Simulation summary

Within HSE06 ΔSCF on r²SCAN geometries, a Zn atom (with a share of the trapped electrons; neighbours O at 1.94, 1.99 and 2.08 Å; nearest metal Zn at 2.43 Å; 4.3 Å from the defect) at an O vacancy holding one H (charge -1; as H on metal; the missing O was bonded to 2 Ga and 2 Zn; nearest metals Ga at 1.8 Å, Zn at 2.2 Å, Ga at 2.4 Å, Zn at 3.3 Å and Ga at 3.6 Å) in amorphous oxide with a metal composition of In:Ga:Zn = 1:3:2 (remark: not checked against measurements; a learned potential made the glass; metals trap two of the electrons, and in HSE06 such forms are almost never as stable as charge +1; without the cell's charged background, about 0.2 eV higher per unit of positive charge) is found to have a Zn 2p BE shift vs. mean Zn BE of the defect-free film of -0.34 eV.
Within r²SCAN ΔSCF, a Zn atom (neighbours O at 2.00, 2.02 and 2.06 Å; H at 1.61 Å; nearest metal Zn at 3.07 Å; 1.61 Å from the defect) at an O vacancy with one H 2.4 Å away (charge -1; as H on metal; the missing O was bonded to 2 In and 2 Zn; the metals nearest to the vacant site are In at 1.8 Å, Zn at 2.2 Å, In at 2.4 Å, Zn at 2.4 Å and Zn at 3.5 Å) in amorphous In-Zn oxide (In:Zn = 1:2) (remark: not checked against measurements; a learned potential made the glass; it may ionize in a larger cell; metals trap two of the electrons, and in HSE06 such forms are almost never as stable as charge +1; without the cell's charged background, about 0.2 eV higher per unit of positive charge) is found to have a Zn 2p BE shift vs. mean Zn BE of the defect-free film of 0.12 eV.
A Zn atom (neighbours O at 1.98, 2.04, 2.11 and 2.14 Å; H at 1.69 Å; nearest metal In at 2.89 Å; 1.69 Å from the defect) at an O vacancy holding one H (charge -1; as H on metal; the missing O was bonded to 3 In and 1 Zn; nearest metals In at 2.1 Å, In at 2.1 Å, In at 2.4 Å, Zn at 2.4 Å and Zn at 3.0 Å) in glassy InGaZnO₄ was studied in HSE06 ΔSCF on r²SCAN geometries (remark: not checked against measurements; a learned potential made the glass; it may ionize in a larger cell; metals trap two of the electrons, and in HSE06 such forms are almost never as stable as charge +1; without the cell's charged background, about 0.2 eV higher per unit of positive charge), where its Zn 2p BE shift vs. mean Zn BE of the defect-free film equals -0.13 eV.
Within r²SCAN ΔSCF, a Zn atom (with a share of the trapped electrons; neighbours O at 1.90 and 2.11 Å; H at 1.60 Å; nearest metal Zn at 2.88 Å; 1.6 Å from the defect) at an O vacancy with one H 2.3 Å away (charge -1; as H on metal; the missing O was bonded to 1 In and 4 Zn; the metals nearest to the vacant site are Zn at 1.5 Å, Zn at 1.7 Å, Zn at 2.0 Å, Zn at 2.4 Å and In at 2.4 Å) in amorphous In-Zn-O with In:Zn = 1:5 (remark: not checked against measurements; a learned potential made the glass; it may ionize in a larger cell; metals trap two of the electrons, and in HSE06 such forms are almost never as stable as charge +1; without the cell's charged background, about 0.2 eV higher per unit of positive charge) is found to have a Zn 2p BE shift vs. mean Zn BE of the defect-free film of 0.74 eV.
Within LAK ΔSCF on r²SCAN geometries, a Zn atom (neighbours O at 1.91, 1.96, 1.98, 2.10 and 2.27 Å; nearest metal Zn at 2.83 Å; 2.67 Å from the defect) at interstitial H (charge +1; as a hydroxyl; nearest metals In at 2.6 Å, In at 2.6 Å, Zn at 2.7 Å, Zn at 2.7 Å and In at 3.0 Å) in amorphous In-Ga-Zn oxide (In:Ga:Zn = 5:1:6) (remark: not checked against measurements; a learned potential made the glass; without the cell's charged background, about 0.2 eV higher per unit of positive charge) is found to have a Zn 2p BE shift vs. mean Zn BE of the defect-free film of -0.48 eV.
Within r²SCAN ΔSCF, a Zn atom (neighbours O at 1.91, 2.02, 2.16 and 2.16 Å; H at 1.73 Å; nearest metal In at 2.98 Å; 1.73 Å from the defect) at an O vacancy with one H 3.6 Å away (charge -1; as H on metal; the missing O was bonded to 2 In, 1 Ga and 1 Zn; the metals nearest to the vacant site are Zn at 1.8 Å, In at 1.8 Å, Zn at 2.5 Å, In at 2.7 Å and In at 3.5 Å) in amorphous In-Ga-Zn oxide (In:Ga:Zn = 4:1:1) (remark: not checked against measurements; a learned potential made the glass; it may ionize in a larger cell; metals trap two of the electrons, and in HSE06 such forms are almost never as stable as charge +1; without the cell's charged background, about 0.2 eV higher per unit of positive charge) is found to have a Zn 2p BE shift vs. mean Zn BE of the defect-free film of 0.01 eV.
Within r²SCAN ΔSCF, a Zn atom (neighbours O at 1.84, 1.90 and 1.97 Å; nearest metal Ga at 3.05 Å) in amorphous Ga-Zn-O with Ga:Zn = 1:1 (undefected host, quenched structure no. 3) (remark: not checked against measurements; a learned potential made the glass) is found to have a Zn 2p BE shift vs. mean Zn BE of the defect-free film of 0.63 eV.
Within LAK ΔSCF on r²SCAN geometries, the nearest metal to an H on metal at interstitial H (charge -1) in amorphous oxide with a metal composition of In:Ga:Zn = 1:4:1 (remark: not checked against measurements; a learned potential made the glass; without the cell's charged background, about 0.2 eV higher per unit of positive charge; some sites include a lasting rearrangement of the glass; most sites probably have a lower form) is found to have a minimum Zn 2p core-level binding-energy shift over 5 Zn sites (relative to the Zn mean in the defect-free film) of -0.33 eV and a Zn 2p binding energy minus its mean over Zn atoms in the defect-free film, highest of 5 sites where the atom in question is Zn of 0.57 eV.
Within r²SCAN ΔSCF, a Zn monovacancy adjacent to Ag on the Zn site in zinc-blende ZnS in F-43m, cubic (charge -1, atom: Zn with 3 S at 2.25 to 2.28 Å, 4.2 Å from the defect) (remark: such values missed their lab check, which had only other elements) is found to have a ΔEB(Zn 2p) relative to the perfect crystal of 0.43 eV, an initial-state term of ΔEB(Zn 2p) (defective minus perfect crystal) of 0.40 eV and a final-state contribution to the Zn 2p core-level shift relative to the perfect crystal of 0.03 eV.
Within LAK ΔSCF on r²SCAN geometries, a Zn atom (with a share of the trapped electrons; neighbours O at 1.93 and 2.05 Å; nearest metal Zn at 2.37 Å; 1.65 Å from the defect) at an O vacancy with one H 3.2 Å away (charge -1; as H on metal; the missing O was bonded to 4 Zn; the metals nearest to the vacant site are Zn at 1.5 Å, Zn at 1.6 Å, Zn at 2.0 Å, Zn at 2.7 Å and Zn at 3.2 Å) in amorphous In-Zn-O with In:Zn = 1:3 (remark: not checked against measurements; a learned potential made the glass; it may ionize in a larger cell; metals trap two of the electrons, and in HSE06 such forms are almost never as stable as charge +1; without the cell's charged background, about 0.2 eV higher per unit of positive charge) is found to have a Zn 2p BE shift vs. mean Zn BE of the defect-free film of 0.24 eV.
Within r²SCAN ΔSCF, a Zn atom (neighbours O at 1.90, 1.95 and 1.96 Å; H at 1.71 Å; nearest metal Ga at 2.85 Å; 1.71 Å from the defect) at interstitial H (charge -1; as H on metal; nearest metals Zn at 1.7 Å, Ga at 1.7 Å, Zn at 2.6 Å, Ga at 3.2 Å and In at 3.3 Å) in amorphous oxide with a metal composition of In:Ga:Zn = 1:1:2 (remark: not checked against measurements; a learned potential made the glass; usually not the lowest form at this charge; includes a lasting rearrangement of the glass; without the cell's charged background, about 0.2 eV higher per unit of positive charge) is found to have a Zn 2p BE shift vs. mean Zn BE of the defect-free film of -0.17 eV.
Within r²SCAN ΔSCF on HSE06 geometries, a Zn atom (bonded to 3 O at 2.00 to 2.07 Å and 1 S at 2.56 Å; bonded to the added S; 2.7 Å into the amorphous InGaZnO4 from the interface) at an O vacancy with added S (charge 0; 1.5 Å into the amorphous InGaZnO4 from the interface) in a stack of bilayer of a-SiO₂ on top of a-InGaZnO₄ (remark: atoms' shifts narrowly missed their lab check; one small model of the interface) is found to have a zinc 2p binding energy minus its average over the interior of the amorphous InGaZnO₄ lacking the defect of 0.40 eV.
A Zn atom (with a share of the trapped electrons; neighbours O at 1.94, 2.02 and 2.06 Å; nearest metal Zn at 2.38 Å; 2.4 Å from the defect) at interstitial H (charge -1; as a hydroxyl; nearest metals Zn at 2.3 Å, Zn at 2.3 Å, Zn at 2.4 Å, Zn at 2.4 Å and Zn at 2.5 Å) in amorphous Ga-Zn oxide (Ga:Zn = 1:5) was studied in HSE06 ΔSCF on r²SCAN geometries (remark: not checked against measurements; a learned potential made the glass; it may ionize in a larger cell; metals trap two of the electrons, and in HSE06 such forms are almost never as stable as charge +1; includes a lasting rearrangement of the glass; without the cell's charged background, about 0.2 eV higher per unit of positive charge), where its Zn 2p BE shift vs. mean Zn BE of the defect-free film equals -0.68 eV.